DFT results

At the PBE0 level, the Mg_Hf–La_Hf center in o-hafnium oxide [Pca2₁] (remark: the host may rearrange around Mg_Hf(+1)) shows a binding energy E_b (La_Hf⁻¹ + Mg_Hf⁺¹ -> (La_Hf-Mg_Hf)⁰, positive means attraction) of 1.22 eV.